First-principles data

1. NbSc₃O in Pm-3m: r2SCAN intensity reflection coefficient at 450 nm 54 %, intensity reflection coefficient at 550 nm 54 %, intensity reflection coefficient at 633 nm 50 %, intensity reflection coefficient at 650 nm 52 %
2. Sn₃IrV₁₂ in Pmmm: r2SCAN net spin moment 0.00 μB per atom